{"compound": "K3SrPu2O9", "space_group": "Cm", "method": "r²SCAN+U", "total spin moment M_spin with spin–orbit coupling (SOC) [μB per formula unit]": 0.92}
{"compound": "La6O12Ta", "space_group": "R-3", "method": "DFT-r2SCAN", "total spin moment M_spin with spin–orbit coupling (SOC) [μB per formula unit]": 0.98}
{"compound": "Ti6TaIn3", "space_group": "P21/m", "method": "DFT-r2SCAN", "total spin moment M_spin with spin–orbit coupling (SOC) [μB per formula unit]": 2.29}
{"compound": "Ni5Th", "space_group": "P6/mmm", "method": "DFT-r2SCAN", "total spin moment M_spin with spin–orbit coupling (SOC) [μB per formula unit]": 1.22}